DFT results

Calculations on an O atom (bonded to 4 In at 2.20 to 2.30 Å) in amorphous In2O3 (defect-free, melt-quenched sample 3) with DFT-r2SCAN (remark: such values missed their lab check; a learned potential made the glass) yield a quadrupole coupling C_Q of ¹⁷O of 3.47 MHz and a field-gradient asymmetry η of 0.31.
With r²SCAN+rVV10//rev-vdW-DF2, we obtain for WOCl3 in P42/mnm (remark: not checked against measurements; has imaginary modes) a harmonic enthalpy of formation at 298 K (from solid W and O2 gas at 1 bar and Cl2 gas at 1 bar) of -1.469 eV/atom.